Computed values

compound  system  functional  remark  absolute IR intensity A per cell (E-field perpendicular to the surface) [km/mol]
amorphous SiO2 with a surface OH density of 4.1 nm⁻²  band of the antisymmetric Si-O stretch of OH bonded to Si (mixed with the Si-O stretch of O bonded to Hf and Si; 2 modes per cell) at the reacting site before the step O-H* + (O)2Hf(NEtMe)2* → (O)3Hf(NEtMe)* + HNEtMe (earlier: Hf(NEtMe)4 binds at O-H and loses NEtMe as HNEtMe, then the grafted group loses NEtMe as HNEtMe to another O-H), 1.5 nm² per periodic cell  DFT-PBEsol  not checked against measurements; one small patch, and a learned potential made the glass  330
otherwise hydrogen-covered silicon (110) face  band of the Ge-Si stretch of SiH2 bonded to C and Ge (one mode per cell) at the reacting site after the step SiH3CH3(g) → SiH2CH3* + H* (at two bonded surface atoms (bare Ge and bare Ge)), 1.3 nm² per periodic cell  DFT-PBEsol  not checked against measurements; the product may have lower forms; less sure, as it couples to atoms that were held  0.0